[HSE06 hybrid DFT] O_i near the a-HfO2/a-InGaZn4O7 interface, 0.5 Å into the amorphous InGaZn4O7 from interface 1, bonded to 1 Ga + 1 In + 2 Zn at charge 0, bonded to 1 Ga + 1 In + 2 Zn at charge -2 (remark: one site in one model; the glass itself may hold the carrier; includes a wider rearrangement of the stack; the defect moves or rebonds away from this site; this method missed its lab check): (0/-2) charge transition level above the VBM of amorphous InGaZn4O7 = 1.92 eV, Ec − E(0/-2), amorphous InGaZn4O7 = 0.55 eV, (0/-2) charge transition level above the VBM of amorphous HfO2 = 1.62 eV, Ec − E(0/-2), amorphous HfO2 = 3.93 eV